SrPt4Ge12 (space group Im-3), Al substituting for Ge, 1 in 24 by HSE06 (remark: doubtful: this method may have relaxed the cell to another structure than the given one) -> substitutional energy -0.06 eV
Zr$_7$Te (space group Fm$\bar{3}$m), P atom occupying a Te lattice site, 1 of 4 replaced by PET-MAD-S 1.6 (machine-learned potential) -> substitutional energy -0.17 eV
C54 TiSi$_2$ (space group Fddd), Rh atom occupying a Ti lattice site, 1 of 12 replaced by r²SCAN -> substitutional energy 0.70 eV
SrMg2Pt (space group R3m), Au substituting for Pt, 1 in 8 by MACE-MPA-0 (machine-learned potential) -> substitutional energy 0.53 eV
GaRh$_7$ (space group Fm$\bar{3}$m), Zn atom occupying a Ga lattice site, 1 of 4 replaced by HSE06 -> substitutional energy 0.91 eV
B2 CoSi, Sn atom occupying a Co lattice site, 1 of 16 replaced by r²SCAN+rVV10 (remark: doubtful: it includes the strain energy of another functional's geometry) -> substitutional energy 3.36 eV
GaNiTa (space group P31m), Ge atom occupying a Ga lattice site, 1 of 9 replaced by r²SCAN+SOC -> substitutional energy 0.31 eV
wurtzite InN (space group P6$_3$mc), Bi atom occupying an In lattice site, 1 of 18 replaced by r²SCAN -> substitutional energy 2.30 eV
Ti$_2$SiMoC$_4$ (space group P3m1), Ge atom occupying a C lattice site (next to 1 Si and 3 Ti), 1 of 16 replaced by r²SCAN -> substitutional energy 3.06 eV
VZr$_6$Sb$_2$ (space group P31m), Si atom occupying a Sb lattice site, 1 of 6 replaced by LDA (remark: doubtful: it includes the strain energy of another functional's geometry) -> substitutional energy 0.17 eV
MoP2 (space group Cmc21), Ce substituting for Mo, 1 in 12 by r²SCAN -> substitutional energy 1.53 eV
Cd5ZnSe5Te (space group Pmm2), Ga substituting for Cd (site 5 of 5), 1 in 10 by r²SCAN+D3(BJ)-ATM (remark: doubtful: it includes the strain energy of another functional's geometry) -> substitutional energy 1.09 eV
Ir$_3$Zr$_2$Mg (space group P4/mmm), Ni atom occupying an Ir lattice site (next to 6 Ir, 4 Mg and 4 Zr), 1 of 12 replaced by PBEsol -> substitutional energy 0.82 eV
AlInNi$_2$Pd$_2$Ti$_2$ (space group P$\bar{4}$m2), Fe atom occupying a Pd lattice site, 1 of 8 replaced by MACE-MPA-0 (machine-learned potential) -> substitutional energy 0.65 eV
Zn$_2$SeMoO$_7$ (space group P2$_1$), As atom occupying an O lattice site (site 6 of 7), 1 of 28 replaced by PBEsol -> substitutional energy 5.42 eV
BiIn$_3$Te$_4$ (space group Pmmn), Zn atom occupying an In lattice site (site 2 of 2), 1 of 12 replaced by LDA (remark: doubtful: it includes the strain energy of another functional's geometry) -> substitutional energy 0.43 eV
GaCuTi$_4$N$_2$ (space group P$\bar{6}$m2), Mn atom occupying a Cu lattice site, 1 of 4 replaced by PBEsol -> substitutional energy 0.39 eV
scheelite-type BaWO4 (space group I41/a), Ga substituting for W, 1 in 8 by PBEsol -> substitutional energy 9.37 eV
Si (space group Ia$\bar{3}$), substitutional Ge, 1 of 64 replaced by PBEsol -> substitutional energy 0.17 eV
K2Li2SSe (space group P4mm), N substituting for S, 1 in 4 by rMS-RPBEl (remark: doubtful: it includes the strain energy of another functional's geometry) -> substitutional energy 5.08 eV
Sn$_2$Ni$_9$Sb (space group P4/mmm), Au atom occupying a Ni lattice site (site 4 of 4), 1 of 36 replaced by r²SCAN -> substitutional energy 0.88 eV
Al$_6$Ru$_5$ (space group C2/m), Zn atom occupying an Al lattice site (13-fold site), 1 of 18 replaced by PET-OMat-S (machine-learned potential) -> substitutional energy 1.41 eV
D88 Ti$_5$Si$_3$, vanadium atom occupying a Ti lattice site (8-fold site), 1 of 30 replaced by HSE06 -> substitutional energy -0.15 eV
AlIn$_7$Ba$_2$ (space group C222), Pb atom occupying an In lattice site (site 1 of 5), 1 of 21 replaced by HSE06 (remark: doubtful: it includes the strain energy of another functional's geometry) -> substitutional energy 0.28 eV